Calculated properties

| Compound | Symmetry | Case | Functional | Remark | Energy relative to the P3m1 order with 12% unlike pairs [meV/atom] |
|---|---|---|---|---|---|
| Mo₄SSe₅Te₂ | #156 | P3m1 order with 4% unlike pairs | PBEsol | doubtful: it includes the strain energy of another functional's geometry | 1.169 |
| CrMoN₂ | #194 | P-3m1 order with 25% unlike pairs | r2SCAN | doubtful: it includes the strain energy of another functional's geometry | 31.66 |
| ordered W₀.₅Mo₀.₅N | #164 | - | PBE | doubtful: it includes the strain energy of another functional's geometry | 0.670 |